Simulation summary

* CaHgTe2 (space group Pa-3): r²SCAN+rVV10 density ρ 6.36 g/cm^3, cohesive energy of the solid 2.94 eV/atom
* In6Zr9N13 (space group P-3m1): DFT-r2SCAN density ρ 6.55 g/cm^3, cohesive energy of the solid 5.85 eV/atom, DOS at EF 0.178 per eV per atom
* CuSbSe (space group Pnma): DFT-r2SCAN density ρ 5.90 g/cm^3, energy relative to competing phases 0 meV atom⁻¹, cohesive energy of the solid 3.16 eV/atom, DOS at EF 0.02 per eV per atom
* VO2F (space group P21/c): r²SCAN+rVV10 density ρ 3.35 g/cm^3, energy relative to competing phases 14 meV atom⁻¹, cohesive energy of the solid 5.54 eV/atom
* Th2CmO6 (space group Immm): DFT-r2SCAN density ρ 10.51 g/cm^3, energy relative to competing phases 17 meV atom⁻¹, cohesive energy of the solid 7.42 eV/atom
* CsTaWO5F2 (space group P1): r²SCAN+rVV10 density ρ 6.51 g/cm^3, energy relative to competing phases 22 meV atom⁻¹, cohesive energy of the solid 6.27 eV/atom
* Li4NiSn4O12 (space group Pc): DFT-r2SCAN density ρ 5.48 g/cm^3, energy relative to competing phases 66 meV atom⁻¹, cohesive energy of the solid 4.57 eV/atom
* (AsH3)(H2S)3(As4S4)4 (space group P1): r²SCAN+rVV10 density ρ 3.14 g/cm^3, energy relative to competing phases 22 meV atom⁻¹, cohesive energy of the solid 3.06 eV/atom
* GeSi3C4 (space group P63mc): DFT-r2SCAN density ρ 3.97 g/cm^3, energy relative to competing phases 99 meV atom⁻¹, cohesive energy of the solid 6.17 eV/atom
* orthorhombic palladium monosilicide: DFT-r2SCAN density ρ 7.56 g/cm^3, energy relative to competing phases 2 meV atom⁻¹, cohesive energy of the solid 4.89 eV/atom, DOS at EF 0.25 per eV per atom; vs lab value: density 7.693 g/cm³ (MnP type, X-ray density)
* Mg2HgCd2Au2I12 (space group P21/m): DFT-r2SCAN density ρ 5.44 g/cm^3, cohesive energy of the solid 2.13 eV/atom
* Ta4BeSi3As4 (space group Amm2): DFT-r2SCAN density ρ 9.83 g/cm^3, energy relative to competing phases 27 meV atom⁻¹, cohesive energy of the solid 5.57 eV/atom, DOS at EF 0.26 per eV per atom